DFT results

2-atom tungsten cluster adsorbed on the α-cristobalite SiO2(101) surface bearing 2.4 trimethylsiloxy and 2.4 OH groups per nm² by r²SCAN+rVV10 (remark: this method missed its lab check; reactions weren't searched for, so a lower one may exist) => energy of a form that breaks surface bonds, relative to the lowest intact form -3.10 eV